Simulation summary

formula & theory & remark & length of the breaking Pt-C bond in the transition state [Å] & Bader charge on the adsorbate in the transition state (net) [e] & ZPE(TS) − ZPE(reactant state) [eV] \\
\hline
reaction Pt(CH3)(Cp)* → Pt(CH3)* + (Cp)* on Pt(111) & rev-vdW-DF2 & the saddle has no imaginary mode on a rigid slab & 3.06 & 0.10 & -0.04 \\